DFT results

| crystal | space group | system | method | result |
|---|---|---|---|---|
| HfTi2N3 (hafnium titanium nitride) | Immm | - | DFT (PBE) | maximum distance from Ti to its first-shell neighbors 2.212 Å |
| BaSrZrTiO6 | Pmmm | - | DFT (PBE) | maximum distance from Ti to its first-shell neighbors 2.060 Å |
| ZrTiNbN3 | Imm2 | -0.8% biaxial strain in the (001) plane | DFT (PBEsol) | maximum distance from Ti to its first-shell neighbors 2.180 Å; relative change in the (001) interplanar spacing 0.656 % |
| TiSiC2 | Cm | under 1.5 GPa | DFT (PBE) | maximum distance from Ti to its first-shell neighbors 2.075 Å; ΔV/V -0.822 % |
| Hf3Zr2TiN6 (hafnium zirconium titanium nitride) | Cm | -0.5% strain applied along the [100] axis | DFT (PBE) | maximum distance from Ti to its first-shell neighbors 2.279 Å; avg. transverse strain ε_T 0.104 % |
| Ti8CN3 | P2/m | under 12 GPa | DFT (r2SCAN) | maximum distance from Ti to its first-shell neighbors 2.067 Å; ΔV/V -5.027 % |
| TiPtSi2 (titanium platinum silicide) | Pmn21 | biaxial ε_∥ = +0.75%, (001) plane | DFT (PBE) | maximum distance from Ti to its first-shell neighbors 2.756 Å; relative change in the (001) interplanar spacing -0.676 % |
| TiO2 | Pnma | -3% biaxial strain in the (001) plane | DFT (PBEsol) | maximum distance from Ti to its first-shell neighbors 2.013 Å |
| TiPdSi2 (titanium palladium silicide) | P21/m | under 9 GPa | DFT (PBEsol) | maximum distance from Ti to its first-shell neighbors 2.676 Å; ΔV/V -5.291 % |
| Ca2Ti2MnO8 (calcium titanium manganese oxide) | C2/m | biaxial ε_∥ = -1%, (001) plane | DFT (PBEsol) | maximum distance from Ti to its first-shell neighbors 2.067 Å; relative change in the (001) interplanar spacing 1.015 % |
| HfTiGe2 (hafnium titanium germanide) | Pmma | -2.4% strain applied along the [001] axis | DFT (PBEsol) | maximum distance from Ti to its first-shell neighbors 3.045 Å; avg. transverse strain ε_T 0.631 % |
| Li4TiO4 (lithium titanium oxide) | Cmcm | +0.5% strain applied along the [001] axis | DFT (PBE) | maximum distance from Ti to its first-shell neighbors 1.842 Å; avg. transverse strain ε_T -0.149 % |
| Ba2TiPbO6 (barium titanium lead oxide) | Amm2 | -4.5% strain applied along the [100] axis | DFT (PBEsol) | maximum distance from Ti to its first-shell neighbors 1.868 Å; avg. transverse strain ε_T 2.012 % |
| TiRuNi2Si8 (titanium ruthenium nickel silicide) | Cmmm | under 16 GPa | DFT (PBEsol) | maximum distance from Ti to its first-shell neighbors 2.489 Å; ΔV/V -8.072 % |
| Ta2TiC3 | Immm | -0.5% biaxial strain in the (010) plane | DFT (PBE) | maximum distance from Ti to its first-shell neighbors 2.222 Å; relative change in the (010) interplanar spacing 0.168 % |
| Hf2ZrTiO8 (hafnium zirconium titanium oxide) | Pmm2 | - | DFT (PBE) | maximum distance from Ti to its first-shell neighbors 1.990 Å |